| crystal | space group | theory | volume per atom [Å3/atom] |
|---|---|---|---|
| Mg-V-Co compound MgVCo2 | P4/mmm | PET-OMat-S (machine-learned potential) | 13.0 |
| rubidium potassium zinc germanide RbKZnGe | Amm2 | DFT-r2SCAN | 32.7 |
| Ba-Mg-Ag-Zn compound BaMg2AgZn | I4mm | r²SCAN+SOC | 26.3 |
| strontium silver fluoride SrAgF4 | I4/mcm | SevenNet-l3i5 (machine-learned potential) | 16.1 |
| Pt2Ni2GeTi | P4mm | DFT-r2SCAN | 14.0 |
| Sr4Li4CuAg3O8 | Pm | DFT-PBEsol | 14.6 |
| HfPt2Pb | P4/mmm | BEEF-vdW | 19.8 |
| Hf-Ni-Cu compound Hf2Ni3Cu4 | C2/m | r²SCAN+rVV10 | 12.9 |